First-principles data

| Formula | Symmetry | Theory | Total magnetic moment per atom [μB/atom] |
|---|---|---|---|
| Zr2Ni2In | P4/mbm | DFT-r2SCAN | 0.00 |